{"formula": "NbPt2", "sg": "I4/mmm", "xc": "GGA-PBEsol", "energy of formation [eV per atom]": -0.68}
{"formula": "BaAg2As2", "sg": "P4/mmm", "xc": "PET-MAD-S 1.6 (machine-learned potential)", "lowest optical phonon at the zone centre (negative if imaginary) [cm⁻¹]": 67.07}
{"formula": "GeBi2SeTe3", "sg": "R3m", "case": "+1.2% biaxial strain in the (11-20) plane", "xc": "r²SCAN+rVV10", "strain normal to the (11-20) plane [%]": -0.642}
{"formula": "yavapaiite-type BaGeP2O8", "sg": "C2/m", "xc": "HSE", "energy of formation [eV per atom]": -2.46}